Formula, Space group, Theory, Largest site-resolved magnetic moment [μB], μ0M [T], Energy gain of the FM state over the most stable alternative spin configuration [meV per magnetic atom]
rhombohedral EuAl(BO3)2, R-3, DFT (r2SCAN), 6.00, 0.70, 1